DFT results

1. TiSnO4 (space group No. 29), 2:2 superlattice: r2SCAN meta-GGA median energy of optical excitations 6.956 eV
2. SnSiO4 (space group Cmmm): r2SCAN meta-GGA median energy of optical excitations 11.75 eV
3. LiScS2 (space group P3m1): HSE06 hybrid DFT median energy of optical excitations 6.423 eV
4. ordered Rb0.5K0.5O (space group No. 12), 2:2 superlattice: HSE06 hybrid DFT median energy of optical excitations 11.90 eV
5. Mg2HgAs2 (space group No. 156): HSEsol median energy of optical excitations 3.056 eV
6. Ga2S2Te (space group No. 109): r²SCAN+rVV10 median energy of optical excitations 5.606 eV
7. cerium disulfide (space group No. 225): MS-PBEl median energy of optical excitations 2.359 eV
8. ordered Sn0.5Ge0.5Se2 (space group No. 17), 4:4 superlattice: HSE06 hybrid DFT median energy of optical excitations 5.561 eV
9. Al2SeSBrCl (space group No. 6), 1:1 superlattice: G0W0+BSE median energy of optical excitations 8.476 eV
10. LuKF4 (space group No. 123): DFT (PBEsol) median energy of optical excitations 12.74 eV
11. Mg2ZnAs2 (space group No. 156): DFT (PBEsol) median energy of optical excitations 3.340 eV
12. ordered Sr0.5Ca0.5TiO3 (space group No. 123), 1:1 superlattice: DD-r²SCANH median energy of optical excitations 8.275 eV
13. germanium (space group No. 96): TPSS median energy of optical excitations 1.907 eV
14. CsCN (space group R3m): HSE06 hybrid DFT median energy of optical excitations 12.71 eV
15. LaLuK2F8 (space group No. 123), 1:1 superlattice: HSE06 hybrid DFT median energy of optical excitations 15.14 eV
16. ordered Sc0.5In0.5N (space group No. 113), 2:2 superlattice: SCAN median energy of optical excitations 6.030 eV